Compound; Case; Theory; Remark; ⁶⁷Zn NQCC (C_Q) [MHz]
amorphous gallium zinc oxide with an atomic Ga:Zn ratio of 1:1; "Zn atom (bonded to 4 O; 3.83 Å from the defect) at interstitial H (charge -1; as a hydroxyl; nearest metals Ga at 2.4 Å, Ga at 2.6 Å, Zn at 2.7 Å, Ga at 2.8 Å and Ga at 2.8 Å)"; LAK on r²SCAN geometries; "such values missed their lab check; a learned potential made the glass; metals trap two of the electrons; the sign means little, as η is near 1"; -8.4